Computed values

[DFT-r2SCAN] Ta3V3C (space group P4/mmm): bulk modulus = 202 GPa
[DFT-r2SCAN] Ge3SiO4Se4 (space group P-4): formation energy = -1.23 eV/atom
[DFT-r2SCAN] SrBi2SnS5 (space group P3m1): density = 5.39 g/cm³, energy above competing phases = 69 meV/atom, cohesive energy = 3.55 eV/atom
[DFT-HSE06] Y2WN4 (space group Pnma): calculated band gap = 3.18 eV
[DFT-r2SCAN] Ru2Ir3Be (space group P4/mmm): shear modulus = 213 GPa, Young's modulus = 527 GPa
[DFT-r2SCAN] MgSi2B6 (space group R3m, rhombohedral): calculated least direct gap = 2.59 eV
[r²SCAN+rVV10] Cd2AsI (space group I-42d): density = 5.32 g/cm³, energy above competing phases = 21 meV/atom, cohesive energy = 2.14 eV/atom
[DFT-HSE06] LiGaSi7P2 (space group P3m1): volume = 19.9 Å³/atom
[DFT-r2SCAN] HfZrRu2Te2 (001) surface (space group P-4m2, tetragonal) (remark: may be polar): surface energy = 1.67 J/m2
[DFT-r2SCAN] Sc5Tc3B4 (space group Pmmm, orthorhombic): formation energy = -0.43 eV/atom
[DFT-r2SCAN] LaRhSn (space group P-62m): Fermi velocity = 2.66 10⁵ m/s
[DFT-r2SCAN] CaIn4Te3 (100) surface (space group I4/mcm, tetragonal): surface energy = 0.27 J/m2